amorphous In-Ga-Zn-O (In:Ga:Zn = 4:2:3), O atom (bonded to 2 In and 1 Ga at 1.87 to 2.32 Å), defect-free, melt-quenched sample 1; r²SCAN with semicore states (remark: such values missed their lab check; a learned potential made the glass); ¹⁷O QCC (C_Q) 5.06 MHz
low-density non-crystalline InGaZnO$_4$ (mass density 5.24 g/cm³), O atom (bonded to 2 Ga and 1 Zn; 2.98 Å from the defect) at an O vacancy (charge +2; the missing O was bonded to 1 In and 2 Ga; nearest metals Ga at 1.9 Å, Ga at 2.0 Å, In at 2.6 Å, In at 3.0 Å and Zn at 3.5 Å); HSE06 on r²SCAN geometries (remark: such values missed their lab check; a learned potential made the glass); ¹⁷O QCC (C_Q) 7.19 MHz
amorphous In-Ga-Zn-O (In:Ga:Zn = 3:1:1), O atom (bonded to 2 In, 1 Ga and 1 Zn; 2.73 Å from the defect) at an O vacancy (charge +2; the missing O was bonded to 1 In and 2 Ga; nearest metals Ga at 2.0 Å, In at 2.1 Å, Ga at 2.3 Å, Zn at 2.7 Å and In at 3.4 Å); LAK on r²SCAN geometries (remark: such values missed their lab check; a learned potential made the glass); ¹⁷O QCC (C_Q) -3.37 MHz
amorphous In-Ga-O with In:Ga = 3:1, O atom (bonded to 1 In and 2 Ga at 1.79 to 2.11 Å), defect-free, melt-quenched sample 3; r²SCAN with semicore states (remark: such values missed their lab check; a learned potential made the glass); ¹⁷O QCC (C_Q) 5.04 MHz
amorphous In-Ga-Zn-O (In:Ga:Zn = 2:1:1), O atom (bonded to 3 In at 2.09 to 2.14 Å), defect-free, melt-quenched sample 6; HSE06 on r²SCAN geometries (remark: such values missed their lab check; a learned potential made the glass); ¹⁷O QCC (C_Q) 4.03 MHz
amorphous In-Ga-O with In:Ga = 1:1, O atom (bonded to 2 In and 1 Ga; 3.21 Å from the defect) at an O vacancy (charge 0; the missing O was bonded to 1 In and 2 Ga; nearest metals Ga at 1.4 Å, Ga at 1.6 Å, In at 2.6 Å, In at 3.8 Å and In at 3.9 Å); LAK on r²SCAN geometries (remark: such values missed their lab check; a learned potential made the glass); ¹⁷O QCC (C_Q) 5.15 MHz
amorphous In-Ga-Zn oxide (In:Ga:Zn = 5:1:6), O atom (bonded to 2 In and 1 Zn; to 2 In and 2 Zn without the defect; 3.71 Å from the defect) at interstitial H (charge +1; as a hydroxyl; nearest metals Zn at 2.5 Å, Zn at 2.6 Å, In at 2.6 Å, In at 2.6 Å and In at 2.8 Å); LAK on r²SCAN geometries (remark: such values missed their lab check; a learned potential made the glass); ¹⁷O QCC (C_Q) 4.56 MHz
amorphous In-Ga-Zn-O (In:Ga:Zn = 1:4:1), O atom (bonded to 4 Ga; 3.12 Å from the defect) at interstitial H (charge +1; as a hydroxyl; nearest metals Ga at 2.4 Å, Ga at 2.5 Å, Ga at 2.6 Å, Ga at 2.6 Å and In at 2.7 Å); HSE06 on r²SCAN geometries (remark: such values missed their lab check; a learned potential made the glass); ¹⁷O QCC (C_Q) -2.34 MHz
amorphous In-Ga-Zn oxide (In:Ga:Zn = 2:1:2), O atom (bonded to 1 In, 2 Ga and 1 Zn; 2.53 Å from the defect) at interstitial H (charge +1; as a hydroxyl; nearest metals Zn at 2.4 Å, In at 2.5 Å, Ga at 2.5 Å, Ga at 2.5 Å and Zn at 2.6 Å); HSE06 on r²SCAN geometries (remark: such values missed their lab check; a learned potential made the glass); ¹⁷O QCC (C_Q) -3.89 MHz
amorphous In-Ga-Zn-O (In:Ga:Zn = 1:2:1), O atom (bonded to 3 Ga; 2.44 Å from the defect) at interstitial H (charge -1; as H on metal; nearest metals Zn at 1.5 Å, Ga at 2.1 Å, In at 3.3 Å, Zn at 3.4 Å and Ga at 3.5 Å); LAK on r²SCAN geometries (remark: such values missed their lab check; a learned potential made the glass; usually not the lowest form at this charge; includes a lasting rearrangement of the glass); ¹⁷O QCC (C_Q) 6.63 MHz
amorphous Ga2O3, O atom (neighbours Ga at 1.85 Å (which has 5 O), Ga at 1.88 Å (4 O), Ga at 1.90 Å (4 O); 2.42 Å from the defect) at an O vacancy holding one H (charge -1; as H on metal; the missing O was bonded to 4 Ga; nearest metals Ga at 1.9 Å, Ga at 2.1 Å, Ga at 2.2 Å, Ga at 2.3 Å and Ga at 3.2 Å); r2SCAN (remark: such values missed their lab check; a learned potential made the glass; metals trap two of the electrons, and in HSE06 such forms are almost never as stable as charge +1); ¹⁷O QCC (C_Q) 7.38 MHz; quadrupolar asymmetry parameter η$_Q$ 0.14
amorphous In-Ga-Zn oxide (In:Ga:Zn = 1:3:2), O atom (bonded to 1 In, 1 Ga and 1 Zn; 2.56 Å from the defect) at an O vacancy holding one H (charge +1; as H on metal; the missing O was bonded to 1 Ga and 3 Zn; nearest metals Ga at 1.7 Å, Zn at 2.1 Å, Zn at 2.1 Å, Zn at 2.3 Å and Ga at 3.0 Å); HSE06 on r²SCAN geometries (remark: such values missed their lab check; a learned potential made the glass); ¹⁷O QCC (C_Q) 2.12 MHz